adsorbed MoOBr on tetragonal MoSi2(112) (Si termination, 12.1 O/nm² preadsorbed), periodic surface cell of 1.24 square nanometres
functional: rev-vdW-DF2
remark: the surface itself rearranges; the layer rearranges into a higher form than its reference, and a lower one may exist; the layer has a lower arrangement that the search missed; may include a further rebuilding of the surface
nearest-neighbour Mo_ads–Si_surf distance: 2.46 Å
shortest bond from adsorbate Mo to surface Mo: 3.33 Å
nearest-neighbour O_ads–Si_surf distance: 1.67 Å
internal Mo-Br bond length of the adsorbate: 2.45 Å
internal Mo-O bond length of the adsorbate: 1.91 Å